DFT results

Ba9O25Pb16S14Se2Ti2Zr6 (Fmm2, orthorhombic), gap: HSE06, wavelength: 325, period: 89, width: 27, height: 134 | r2SCAN with the gap of HSE06, with independent particles | film's refractive index n at 325 nm 2.53 | film's extinction coefficient k at 325 nm 2.62